## MgZnSi2O6 (R3), +1.5% biaxial strain in the (10-10) plane, other dimensions held
rigid-ion Morse (force field) results
energy relative to the unstrained cell: 5.349 meV/atom
mean in-plane stress, positive in tension: 5.869 GPa

## Cu2O2Sr (No. 141), (110) in-plane biaxial strain of +2%, no out-of-plane cell relaxation
rigid-ion Morse (force field) results
remark: doubtful: it relaxed to a cell whose proportions differ from the given one's by over 8%
energy relative to the unstrained cell: 5.765 meV/atom
mean in-plane stress, positive in tension: 3.173 GPa

## CoCuPd (No. 164), (0001) in-plane biaxial strain of +1.5%, no out-of-plane cell relaxation
SevenNet-0 (machine-learned potential) results
energy relative to the unstrained cell: 5.831 meV/atom
mean in-plane stress, positive in tension: 4.525 GPa

## Al2BiLuO6 (No. 146), (0001) in-plane biaxial strain of +2.4%, no out-of-plane cell relaxation
SevenNet-0 (machine-learned potential) results
energy relative to the unstrained cell: 16.25 meV/atom
mean in-plane stress, positive in tension: 9.687 GPa

## Tl2Al2SSe3 (P3m1), -2.4% uniaxial strain along [1-100], other dimensions held
PBE+D3(BJ) results
energy relative to the unstrained cell: 3.856 meV/atom
uniaxial stress, positive in tension: -1.891 GPa

## As4S4SeTe (No. 44), -3% [100] uniaxial strain
rev-vdW-DF2 results
energy relative to the unstrained cell: 6.155 meV/atom
uniaxial stress, positive in tension: -2.495 GPa

## As2Ga5InN4 (No. 8), +1.5% [010] uniaxial strain
PBEsol results
energy relative to the unstrained cell: 1.616 meV/atom
uniaxial stress, positive in tension: 2.471 GPa

## C2SiTi (No. 186), -3% [0001] uniaxial strain
PBE results
energy relative to the unstrained cell: 10.71 meV/atom
uniaxial stress, positive in tension: -9.423 GPa

## As2EuIn2 (No. 194), +2% axial strain along [1-100] at fixed cross-section
MACE-MPA-0 (machine-learned potential) results
energy relative to the unstrained cell: 2.737 meV/atom
uniaxial stress, positive in tension: 1.513 GPa

## Al2AsP (No. 115), sheared by +4.5% between the [001] and [110] axes
GFN1-xTB (tight binding) results
energy relative to the unstrained cell: 5.790 meV/atom
shear stress: 1.927 GPa

## PdS2 (palladium disulfide) (No. 61), -2% [001] uniaxial strain
PBE+D3(BJ) results
remark: doubtful: the k-mesh, or the interpolation on it, may be too coarse
energy relative to the unstrained cell: 0.684 meV/atom
uniaxial stress, positive in tension: -0.610 GPa

## alpha-Ga4GeO8, +1% (010) biaxial strain
MACE-MPA-0 (machine-learned potential) results
energy relative to the unstrained cell: 1.796 meV/atom
mean in-plane stress, positive in tension: 2.526 GPa